Simulation summary

When an oxygen vacancy defect (Vac_O) in AgGeO5Sb (C2/c, monoclinic) (site 4e at 0 0.08 0.25, in the growth that favours it most) is calculated with r2SCAN with HSE06 band edges, the formation energy at the VBM for charge state 0 is 1.97 eV, the formation energy at the VBM for charge state -1 is 3.95 eV and the formation energy at the VBM for charge state -2 is 6.21 eV.

We ran r2SCAN+rVV10 on BrCdIO2Pb2 (Cm, monoclinic) and found that its exfoliation energy per unit area is 21.4 meV/Å^2, its layer exfoliation energy (ΔE_exf) is 75 meV per atom and its vacuum level difference between the two sides of the monolayer is 0.07 eV.

We ran DFT-r2SCAN on the (2 0 -1) facet of Ag2Al2S3Se (C2, monoclinic) (terminated by Ag over S, from the bulk band edges) and found that its E_vac − E_CBM is 3.70 eV.

We ran DFT-HSE06 on the sulfur-tin pair (S_O–Sn_Zn) in zinc(II) oxide (ZnO) and found that its charge-state transition level (0/2+) referenced to the VBM is 2.52 eV and its charge-state transition level (0/2+) under the CBM is 0.02 eV.